First-principles data

Calculations on the reaction Ru(EtCp)2 → C14H17Ru* + H* (by C-H scission; Ru(EtCp)2 = bis(ethylcyclopentadienyl)ruthenium) at a full inhibitor layer of ethanethiol (bound by EtSH → C2H5S* + ½ H2; 6.3 per nm²) on clean (0001) facet of Ru (1.57 nm² cell) with rev-vdW-DF2//r²SCAN+rVV10 (remark: not checked against measurements; a higher saddle may lie on the way; an unconfirmed saddle) yield an apparent activation energy relative to the separated reactants of 2.43 eV, an activation barrier from the adsorbed state of 3.02 eV and a ΔE‡ shift of the TS level by the inhibitor (inhibited − uninhibited, best site on each) of 4.27 eV.
With optB88-vdW//r²SCAN+rVV10, we obtain for the reaction [C2H5O]* + Hf(NEtMe)4 → NEtMe* + [C2H5O]Hf(NEtMe)3 (Hf(NEtMe)4 = tetrakis(ethylmethylamido)hafnium) at a full inhibitor layer of ethanol (bound by EtOH → C2H5O* + ½ H2; 6.7 per nm²) on clean (110) facet of W (1.48 nm² cell) (remark: not checked against measurements; a structure isn't fully relaxed; an inhibitor lifts off the surface, over an unknown barrier; from a constrained structure, not a true saddle) an apparent activation energy relative to the separated reactants of 4.01 eV and an activation barrier from the adsorbed state of 5.01 eV.
Calculations on the reaction Hf(NMe2)4 → HfC4H12N2* + C2H6N* + C2H6N* (Hf(NMe2)4 = tetrakis(dimethylamido)hafnium) at a full inhibitor layer of butanethiol (bound by BuSH → C4H9S* + H*; 0.7 per nm²) on dried amorphous SiO2, with strained, exposed Si and 1.4 free OH per nm² (1.45 nm² cell) with optB88-vdW//r²SCAN+rVV10 (remark: not checked against measurements; an unconfirmed saddle; one patch of a glass that a learned potential made; the slab has a lower form) yield an apparent activation energy relative to the separated reactants of -1.20 eV and an activation barrier from the adsorbed state of 0.98 eV.
With rev-vdW-DF2//r²SCAN+rVV10, we obtain for the reaction O-H* + MoCl5 → O-MoCl4* + HCl at a full inhibitor layer of 3-hexyne (bound by hexyne + H* → C6H11*; 2.7 per nm²) on amorphous TiO2 with 4.1 OH per nm² (1.46 nm² cell) (remark: not checked against measurements; from a constrained structure, not a true saddle; one patch of a glass that a learned potential made) an apparent activation energy relative to the separated reactants of 0.14 eV, an activation barrier from the adsorbed state of 0.80 eV and a ΔE‡ shift of the TS level by the inhibitor (inhibited − uninhibited, best site on each) of 0.85 eV.